Calculated properties

crystal; system; method; remark; thermochemical threshold energy at 0 K [eV]
gas-phase dissociative electron attachment e⁻ + SnMe3(OPh) → SnMe2(OPh) + CH3⁻; -; r2SCAN-D4//ωB97X-D3(BJ); not checked against measurements; 2.76
gas-phase dissociative ionization e⁻ + AlH(NMe2) → AlH + NMe2⁺ + 2 e⁻; -; B2GP-PLYP-D3(BJ)//ωB97X-D3(BJ); "not checked against measurements; a ground state's spin is unsure; the ion is taken intact, though it has a lower isomer"; 11.37
the gas-phase dissociative ionization e⁻ + Ge(OH)(Me-amd) → Ge(Me-amd)⁺ + OH + 2 e⁻; Me-amd: N,N'-dimethylacetamidinato; B2GP-PLYP-D3(BJ)//ωB97X-D3(BJ); not checked against measurements; 9.79
gas-phase DEA pathway of ZrCl4(NH3) with ZrCl4⁻ as the ionic fragment and NH3 as the neutral fragment; -; PBE0-D3(BJ)//ωB97X-D3(BJ); not checked against measurements; -0.66
gas-phase dissociative electron attachment e⁻ + Hf(EtCp)(NMe2)3 → Hf(EtCp)(NMe2)2 + NMe2⁻; -; r2SCAN-D4//ωB97X-D3(BJ); not checked against measurements; 3.22
reaction ZrCl4(OH2)(g) + e⁻ → ZrCl4⁻(g) + H2O⁺(g) + e⁻; -; r2SCAN-D4//ωB97X-D3(BJ); not checked against measurements; 11.45
the gas-phase dissociative electron attachment e⁻ + Si(iBu)Cl2 → SiCl2 + iBu⁻; -; CCSD(T)//ωB97X-D3(BJ); not checked against measurements; 1.83
the gas-phase dissociative electron attachment e⁻ + CrO2Cl2 → CrOCl2⁻ + O; -; CCSD(T)//ωB97X-D3(BJ); "not checked against measurements; a large triples correction"; 1.70
gas-phase reaction e + BF(OH) → OH⁺ + BF + 2e; -; B2GP-PLYP-D3(BJ)//ωB97X-D3(BJ); not checked against measurements; 17.03
gas-phase dissociative ionization e⁻ + AlMe3(C2H4) → AlMe2(C2H4) + CH3⁺ + 2 e⁻; -; PBE0-D3(BJ)//ωB97X-D3(BJ); not checked against measurements; 12.47
gas-phase ion-pair formation e⁻ + Al(acac)2 → Al(acac)⁺ + acac⁻ + e⁻; acac: acetylacetonato; PBE0-D3(BJ)//ωB97X-D3(BJ); not checked against measurements; 8.76
gas-phase dissociative ionization e⁻ + AlMeBr → AlBr⁺ + CH3 + 2 e⁻; -; B2GP-PLYP-D3(BJ)//ωB97X-D3(BJ); not checked against measurements; 10.39
non-resonant production of the fragment ion pair In⁺ + NCO⁻ by electron impact on gaseous In(NCO); -; r2SCAN-D4//ωB97X-D3(BJ); not checked against measurements; 6.66
LuBr2⁻ + Br dissociation channel of electron attachment to an isolated LuBr3 molecule; -; r2SCAN-D4//ωB97X-D3(BJ); not checked against measurements; 3.06
the gas-phase dissociative ionization e⁻ + LaCl2(SH) → LaCl2⁺ + SH + 2 e⁻; -; CCSD(T)//ωB97X-D3(BJ); not checked against measurements; 9.90
gas-phase dissociative ionization e⁻ + In(SiMe3)Cl2 → InCl2 + SiMe3⁺ + 2 e⁻; -; B2GP-PLYP-D3(BJ)//ωB97X-D3(BJ); not checked against measurements; 9.05